First-principles data

| compound | space group | theory | result |
|---|---|---|---|
| O3-NaRhO2 | R-3m | r²SCAN | rhodium 4d occupation number per atom 7.4; rhodium 4d band centre (filled states only, valence band top at zero) -2.36 eV; oxygen 2p occupation number per atom 5.0; oxygen 2p band centre (filled states only, valence band top at zero) -4.40 eV |
| orthorhombic Fe-Rh compound Fe5Rh3 | Cmmm | r²SCAN | first-neighbor distance r(Fe–Fe) 2.54 Å; first-neighbor distance r(Fe–Rh) 2.55 Å |
| hexagonal KGe3TaO9 | P-6c2 | r²SCAN | modulus of the germanium nuclear quadrupole coupling e²Qq/h 23.0 MHz; highest nuclear quadrupole resonance frequency of germanium 3.77 MHz; electric field gradient Vzz at Ta -5.12 ×10²¹ V/m²; η of the EFG at Ta 0.00; modulus of the tantalum nuclear quadrupole coupling e²Qq/h 393 MHz; highest nuclear quadrupole resonance frequency of tantalum 84.2 MHz |
| HfPt2Cu | I4/mmm | r²SCAN | width of the hyperbolic region 0.28 eV; average imaginary part of the interband relative permittivity (800–2500 nm) 10 |